1. monoclinic ZrO2, substitutional iron on the zirconium site, charge +2, spin 3, about C1 symmetry, nucleus: Zr with 7 O at 2.04 to 2.28 Å, 3.13 Å from the atom with the most spin: HSE06 (remark: hardly checked against measurements for such a metal; the isotropic part lacks core polarization) anisotropic component (A∥ − A_iso)/2 of the ⁹¹Zr hyperfine tensor -0.46 MHz